Computed values

Formula & Symmetry & Case & Theory & Remark & Smallest-magnitude principal value of the ³⁵Cl hyperfine tensor [MHz] & ³⁵Cl principal hyperfine coupling constant of intermediate magnitude [MHz] & ³⁵Cl principal hyperfine coupling constant of largest magnitude [MHz] \\
\hline
monoclinic zirconium(IV) oxide & P2_1/c & Va_O-Cl_O associate, charge 0, spin 1/2, on the O site with 3 Zr at a mean 2.09 Å and the O site with 3 Zr at a mean 2.09 Å, about C1 symmetry, nucleus: Cl with 4 Zr at 2.42 to 3.11 Å and 2 O at 2.69 to 2.71 Å, part of the defect, 2.42 Å from the atom with the most spin & hybrid DFT (HSE06) & the isotropic part lacks core polarization; in a test radical the isotropic part was over 25% off the all-electron value & 1.06 & -3.14 & -4.37 \\